| Crystal | Space group | Theory | Result |
|---|---|---|---|
| CaZnPBr | R3̄m, No. 166 | r2SCAN+SOC | spin splitting ΔE_VB 0.00 meV; linear spin-splitting coefficient for holes 0.00 eV Å; energy separation of the spin-split conduction bands 0.00 meV; spin-splitting parameter α of the conduction band 0.00 eV Å |
| RbNa₂Ge₂Br₇ | Imm2, No. 44 | r2SCAN+SOC | spin splitting ΔE_VB 4 meV; energy separation of the spin-split conduction bands 14 meV |
| Sb₃O(PO₄)₃ | P2₁/m, No. 11 | r2SCAN+SOC | spin splitting ΔE_VB 0.00 meV; linear spin-splitting coefficient for holes 0.00 eV Å; energy separation of the spin-split conduction bands 0.00 meV; spin-splitting parameter α of the conduction band 0.00 eV Å |
| C₁₆H₁₄O₄S₂ | P1̄, No. 2 | r2SCAN+SOC | spin splitting ΔE_VB 0.00 meV; linear spin-splitting coefficient for holes 0.00 eV Å; energy separation of the spin-split conduction bands 0.00 meV; spin-splitting parameter α of the conduction band 0.00 eV Å |
| calcium titanium oxide (Ca₂TiO₄) | Fddd, No. 70 | r2SCAN+SOC | spin splitting ΔE_VB 0.00 meV; linear spin-splitting coefficient for holes 0.00 eV Å; energy separation of the spin-split conduction bands 0.00 meV; spin-splitting parameter α of the conduction band 0.00 eV Å |
| C₂₀H₄₂S₂ | P1̄, No. 2 | r2SCAN+SOC | spin splitting ΔE_VB 0.00 meV; linear spin-splitting coefficient for holes 0.00 eV Å; energy separation of the spin-split conduction bands 0.00 meV; spin-splitting parameter α of the conduction band 0.00 eV Å |
| barium magnesium uranium sulfide (Ba₂MgUS₆) | P2₁/c, No. 14 | r2SCAN+SOC | spin splitting ΔE_VB 0.00 meV; linear spin-splitting coefficient for holes 0.00 eV Å; energy separation of the spin-split conduction bands 0.00 meV; spin-splitting parameter α of the conduction band 0.00 eV Å |
| ordered K₀.₅Li₀.₅BeAs | P3̄m1, No. 164 | r2SCAN+SOC | spin splitting ΔE_VB 0.00 meV; linear spin-splitting coefficient for holes 0.00 eV Å; energy separation of the spin-split conduction bands 0.00 meV; spin-splitting parameter α of the conduction band 0.00 eV Å |
| cesium silver lead chloride (CsAgPb₂Cl₆) | P1, No. 1 | r2SCAN+SOC | spin splitting ΔE_VB 0.00 meV; linear spin-splitting coefficient for holes 0.07 eV Å; energy separation of the spin-split conduction bands 420 meV; spin-splitting parameter α of the conduction band 1.7 eV Å |
| C10H12N4O2SZn | P-1 | r2SCAN+SOC | spin splitting ΔE_VB 0.00 meV; linear spin-splitting coefficient for holes 0.00 eV Å; energy separation of the spin-split conduction bands 0.00 meV; spin-splitting parameter α of the conduction band 0.00 eV Å |
| thallium copper rhodium bromide (Tl₂CuRhBr₆) | Fm3̄m, No. 225 | r2SCAN+SOC | spin splitting ΔE_VB 0.00 meV; linear spin-splitting coefficient for holes 0.00 eV Å; energy separation of the spin-split conduction bands 0.00 meV; spin-splitting parameter α of the conduction band 0.00 eV Å |
| lutetium pyrosilicate (Lu₂Si₂O₇) | P4₃2₁2, No. 96 | r2SCAN+SOC | spin splitting ΔE_VB 25 meV; linear spin-splitting coefficient for holes 0.16 eV Å; energy separation of the spin-split conduction bands 0.00 meV |